VRu2O6 in Pc, No. 7 | r²SCAN+U | net magnetization: 0.00 μ_B/atom